Computed values

tetragonal ordered Mg0.2Cd0.8Se (space group I-4), Se-on-Cd antisite (Se_Cd), growth conditions giving the lowest defect formation energy | r2SCAN+rVV10 with HSE06 band edges | formation energy with Fermi level in mid gap: 1.67 eV